crystal & symmetry & system & method & result \\
\hline
Na6S5O & P3, no. 143 & - & MACE-MPA-0 (machine-learned potential) & lowest optical phonon at the zone centre (negative if imaginary) 61.00 cm⁻¹ \\
Hg2SeTe & P3m1, no. 156 & - & MACE-MPA-0 (machine-learned potential) & lowest optical phonon at the zone centre (negative if imaginary) 25.04 cm⁻¹ \\
half-Heusler ScNiBi & F-43m & -1.6% biaxial strain in the (001) plane & SevenNet-0 (machine-learned potential) & lowest optical phonon at the zone centre (negative if imaginary) 136.0 cm⁻¹ \\
Al2NP & P-4m2, no. 115 & - & r2SCAN & lowest optical phonon at the zone centre (negative if imaginary) 225.7 cm⁻¹ \\
rubidium hexachlorostannate & Fm-3m, no. 225 & at 1 GPa & CHGNet 0.3.0 (machine-learned potential) & lowest optical phonon at the zone centre (negative if imaginary) 33.44 cm⁻¹ \\
Al5PAs4 & R3m & - & PBEsol & lowest optical phonon at the zone centre (negative if imaginary) 51.52 cm⁻¹; mean electronic relative permittivity 9.289; long-wavelength refractive index (mean over directions) 3.048 \\
AlGaSb2 & R3m, no. 160 & +1% biaxial strain in the (0001) plane & LDA & lowest optical phonon at the zone centre (negative if imaginary) 46.96 cm⁻¹ \\
CdTlMg2 & F-43m, no. 216 & - & PBE & lowest optical phonon at the zone centre (negative if imaginary) 72.33 cm⁻¹ \\
cubic perovskite CsCaF3 & Pm-3m & - & PET-OMat-S (machine-learned potential) & lowest optical phonon at the zone centre (negative if imaginary) 85.73 cm⁻¹ \\
SnSi2Ge3 & P3m1, no. 156 & - & GFN1-xTB (tight binding) & lowest optical phonon at the zone centre (negative if imaginary) 38.18 cm⁻¹ \\
AgKBr2 & P-3m1, no. 164 & - & PBEsol & lowest optical phonon at the zone centre (negative if imaginary) 63.50 cm⁻¹ \\
gallium(II) sulfide & - & 2D slab & PBE+D3(BJ) & lowest optical phonon at the zone centre (negative if imaginary) 67.07 cm⁻¹ \\